First-principles data

crystal	system	theory	remark	stable charge state q at E_F = E_V (amorphous La2O3) [e]	stable charge state at the CBM of amorphous La2O3 [e]
defect complex of an oxygen vacancy and an added sulfur atom near the a-La2O3/a-SiO2 heterointerface	0.5 Å into the amorphous La2O3 from interface 1	DFT-HSE06	one site in one model; shallow levels aren't counted; includes a wider rearrangement of the stack; its depth differs with its charge	2	-2